Simulation summary

Formula & Space group & Case & Functional & Remark & Result \\
\hline
ZrCo2 & P63/mmc & - & r²SCAN & - & total magnetic moment per atom 0.77 μB per atom \\
F$_{21}$Rb$_5$Zr$_4$ & P2$_1$ & - & r2SCAN+rVV10 & - & total magnetic moment per atom 0.00 μB per atom \\
AlGe$_3$La & R3m & - & r²SCAN & - & formation enthalpy -0.46 eV per atom \\
MnN$_4$PrZn$_3$ & P$\bar{1}$ & - & r²SCAN & 4f moments left out & total magnetic moment per atom 0.00 μB per atom \\
O$_3$Ti$_2$ & C2/c & - & r2SCAN+U & not an altermagnet & degree of spin polarisation of a current flowing in the best direction 0.00 %; maximum altermagnetic spin splitting 0.00 eV; average altermagnetic (AM) splitting of opposite-spin bands 0.000 eV \\
BiCl$_5$Sn & Pca2$_1$ & - & r2SCAN+rVV10 & - & calculated density 4.52 g/cm^3; E$_{compound}$ − E$_{competing}$ phases 9 meV per atom; cohesive energy (E$_{coh}$) 3.01 eV per atom \\
Li$_2$NbO$_6$Ru & R$\bar{3}$ & - & r²SCAN & - & formation enthalpy -2.11 eV per atom \\
B$_2$Sb & C2/m & nonmagnetic calculation & r2SCAN+rVV10 & - & calculated density 5.09 g/cm^3; cohesive energy (E$_{coh}$) 5.15 eV per atom \\